tetragonal ordered Ba0.75Ca0.25ZrO3 (space group #111) by rigid-ion Morse (force field) (remark: doubtful: the cell and its end members may not have kept one structure) → ΔE_mix vs. I4/mcm BaZrO3 and I4/mcm CaZrO3 22.98 meV atom⁻¹